Compound & Space group & System & Functional & Remark & Surface energy [J/m2] \\
\hline
EuCd2As2 & P-3m1 & (0001) surface, 7.3 Å film & SevenNet-l3i5 (machine-learned potential) & - & 0.39 \\
HfSiO$_4$ & Cmmm, no. 65 & (010) surface, 16.3 Å film & PBEsol & - & 1.42 \\
wurtzite ZnO & - & (10$\bar{1}$0) surface, 5.7 Å film & PBEsol & - & 1.15 \\
TaNbC2 & P4/mmm & (110) surface, 8.9 Å film & PBEsol & doubtful: it includes the strain energy of another functional's geometry & 1.70 \\
In$_2$Ga$_3$Sb$_5$ & Imm2, no. 44 & (100) surface, 4.4 Å film & MACE-MPA-0 (machine-learned potential) & - & 0.35 \\
AgAl & R$\bar{3}$m, no. 166 & (10$\bar{1}$0) surface, 5.1 Å film & PBEsol & - & 0.95 \\
Ni$_2$HgSi & P4/mmm, no. 123 & (110) surface, 16.1 Å film & SevenNet-l3i5 (machine-learned potential) & - & 0.53 \\
InAlSe$_3$ & R3c, no. 161 & (11$\bar{2}$0) surface, 6.6 Å film & PBEsol & - & 0.41 \\
ZnSiPAs & R3m, no. 160 & (11$\bar{2}$0) surface, 3.8 Å film & LDA & - & 0.70 \\
PtNiGeSi & Pmn21 & (100) surface, 7.0 Å film & PBEsol & - & 1.65 \\
ZrSi2-type HfSi$_2$ & - & (001) surface, 5.5 Å film & PBEsol & - & 1.86 \\
zinc-blende CdTe & - & (110) surface, 14.0 Å film & r2SCAN+D4 & - & 0.34 \\
Zr$_2$AlC MAX phase & - & (11$\bar{2}$0) surface, 8.2 Å film & PET-OMat-S (machine-learned potential) & - & 1.76 \\
Cd$_2$ZnTe$_3$ & Imm2, no. 44 & (010) surface, 6.7 Å film & PET-OMAD-S (machine-learned potential) & - & 0.29 \\
Ca3H2I4 & I4/mmm & (100) surface, 8.9 Å film & PBEsol & - & 0.14 \\
AuCuSn$_2$ & Imm2, no. 44 & (010) surface, 5.3 Å film & PW91 & doubtful: it includes the strain energy of another functional's geometry & 1.01 \\
TiAl & P4/nmm, no. 129 & (100) surface, 8.4 Å film & PBEsol & - & 1.65 \\
MoNiSi & F$\bar{4}$3m, no. 216 & (110) surface, 3.9 Å film & PBEsol & - & 1.96 \\
SnSi4C3Ge2 & R3m & (11-20) surface, 7.0 Å film & WC & doubtful: it includes the strain energy of another functional's geometry & 1.02 \\
YScInN$_3$ & Imm2, no. 44 & (010) surface, 9.5 Å film & PET-MAD-S 1.6 (machine-learned potential) & - & 1.09 \\
AlGa$_2$B$_3$N$_6$ & Cm, no. 8 & (010) surface, 8.6 Å film & LDA & doubtful: it includes the strain energy of another functional's geometry & 0.35 \\
TiMoC & P3m1, no. 156 & (11$\bar{2}$0) surface, 7.5 Å film & PBEsol & - & 3.28 \\
Mg$_3$ZnO$_4$ & C2/m, no. 12 & (010) surface, 4.5 Å film & PBE & - & 2.04 \\
GeSiO$_4$ & C222$_1$, no. 20 & (110) surface, 10.0 Å film & SevenNet-0+D3(BJ) (machine-learned potential) & - & 1.21 \\